amorphous InGaZnO4, Zn atom (with a share of the trapped electrons; neighbours O at 1.96 and 2.00 Å; nearest metal Ga at 2.49 Å; 1.65 Å from the defect) at an O vacancy (charge 0; the missing O was bonded to 2 Ga and 2 Zn; nearest metals Ga at 1.4 Å, Zn at 1.6 Å, Zn at 2.3 Å, Ga at 2.4 Å and Zn at 3.5 Å) / LAK on r2SCAN geometries (remark: such values missed their lab check; a learned potential made the glass) / ⁶⁷Zn NMR quadrupolar coupling parameter C_Q: 38.6 MHz / EFG tensor asymmetry: 0.69